DFT results

crystal; system; method; volume per cation site [Å³]; mean polar displacement of the anions from their fluorite sites [Å]; mean in-plane stress (positive if tensile) [GPa]
polar orthorhombic (Pca21) ZrO2; (001) film at 0% biaxial strain; r²SCAN+rVV10; 33.90; 0.289; 0.0